First-principles data

compound	symmetry	system	measured	method	remark	result
YAl3N4	Cm	Co on Al's site, an ordered alloy, on the 2a site with 4 N neighbours at a mean 1.96 Å, with the pure elements as reservoirs	-	rev-vdW-DF2 with HSE06 band edges	not checked against measurements	formation energy with the Fermi level at midgap 4.34 eV; most stable charge state with the Fermi level at midgap 0.00 e
gas-phase dissociation V(OMe) → V + OCH3	-	-	-	r2SCAN-D4//ωB97X-D3(BJ)	not checked against measurements; a ground state's spin is unsure	0 K bond dissociation energy 4.36 eV
transition state of hydrogen in-diffusion at the silicon-terminated IrSi(011) surface	-	axes b < a < c, 1.3 H atoms/nm², between its most stable site on the surface and that up to 2.15 Å deep	-	rev-vdW-DF2	-	frequency ν of the softer of the two H vibrations perpendicular to the diffusion path, host held fixed 1312 cm⁻¹; H vibrational frequency (higher of two transverse modes, frozen lattice) 1585 cm⁻¹
rutile GeO2	P42/mnm	vacancy on Ge's site, charge -4, no free-carrier scattering, 1e20 defects/cm³, 300 K, relaxation-time approximation	-	PBEsol (partly with r2SCAN force constants) + T-matrix and Boltzmann transport	the same calculation in r2SCAN missed its lab check on dopants that give free carriers; the defect's scattering is probably a little low; the change in the bonds probably reaches beyond the atoms calculated; a lower structure may have been missed; this charge state may not be the stable one	50% accumulation frequency of the lattice thermal conductivity 3.1 THz; phonon mean free path at 50% cumulative thermal conductivity 57 nm
Ni2Si	Pnma, no. 62	(1 0 1) slab, outer planes as cut: Ni/Ni/Si/Ni at depths of 0.0/0.1/0.3/0.6 Å, axes: 5.0 × 3.7 × 7.0 Å	Ni2Si (Pnma): work function 4.79 eV (polycrystal)	optB88-vdW//rev-vdW-DF2	not checked against measurements	E_vac − E_F 4.91 eV
pristine Cu(111)	-	B atom (bonded to 3 Br, and to 3 Cu of the surface) of intact adsorbed BBr3, coverage 1.14 per nm²	-	r2SCAN ΔSCF on r2SCAN+rVV10 geometries	its lab check passed, but had no case like this; at best metastable, as a reacted form is lower	B 1s core-electron binding energy (CEBE) from E_F on a scale anchored to one measured line 191.28 eV
wz-AlN:Mg,Mo with 37.5% Mg and 12.5% Mo as percentages of all cation sites	-	stress-free, one quasi-random Al24Mg18Mo6N48 cell	-	r2SCAN+rVV10	an electronic state is unsure	mean Bader net atomic charge on aluminum 2.49 e; mean Bader net atomic charge on magnesium 1.69 e; mean Bader net atomic charge on molybdenum 2.23 e; mean Bader net atomic charge on nitrogen -2.16 e
bare RuAl (110) substrate	-	C atom (in C11H22HfN3; bonded to H and 2 C) of reacted HfCp(NMe2)3 (split into C11H22HfN3 (on Al and Ru) and H (on Ru)), coverage 1.00 per nm²	-	r2SCAN on r2SCAN+rVV10 geometries	other products may be lower	Bader effective charge of carbon in the ground state -0.14 e; Bader charge on core-ionised C, counting the hole's positive charge -1.25 e; screening electrons gained by the adsorbate with the core hole (Bader count, which overstates charge transfer) 0.75
α-Al2O3(0001) bearing 15.3 bridging OH groups per nm², after uptake of 5.8 HF per nm²	-	1.37 nm² cell	-	r2SCAN+rVV10	a rebuilt layer, which a real surface needn't reach; from a provisional projection	F-Al ICOHP (avg.), added F attached to 2 Al -4.95 eV; average covalent bond order ICOBI between F and Al for newly added F bonded to 2 Al 0.34
Ga2O3 in the amorphous phase	-	Ga atom (bonded to 4 O; 3.52 Å from the defect) at an O vacancy holding one H (charge +1; as H on metal; the missing O was bonded to 3 Ga; nearest metals Ga at 1.8 Å, Ga at 2.0 Å, Ga at 2.9 Å, Ga at 3.0 Å and Ga at 3.4 Å)	-	HSE06 on r2SCAN geometries	such values missed their lab check; a learned potential made the glass	⁷¹Ga QCC (C_Q) -13.1 MHz
amorphous InGaZnO4 (cooled at 270 K/ps)	-	O atom (bonded to 2 Ga and 1 Zn at 1.84 to 2.08 Å), defect-free, quenched sample 6	-	LAK on r2SCAN geometries	such values missed their lab check; a learned potential made the glass; the sign means little, as η is near 1	¹⁷O C_Q -3.72 MHz
hydrolysis of the Si–Si bond in the SiGe cluster model Si(GeH3)2(OH)-SiH3 in aqueous solution	-	3 further explicit waters, in pure water, direct path with no adduct	-	ωB97M-V/SMD//B3LYP-D4	this method missed its lab check	electronic energy of the reactant complex relative to the isolated reactants -34.9 kJ mol⁻¹; electronic energy of the first transition state relative to the separated reactants (Si-O forms, Si-Si breaks and H transfer) 62.3 kJ/mol; electronic energy of the reaction intermediate (bond broken, new group bound to the centre) relative to the isolated reactants 52.8 kJ mol⁻¹; electronic energy of TS2 (H transfer) relative to the separated reactants 62.5 kJ mol⁻¹; electronic energy of the exit-channel complex relative to the separated-reactant asymptote -117.6 kJ mol⁻¹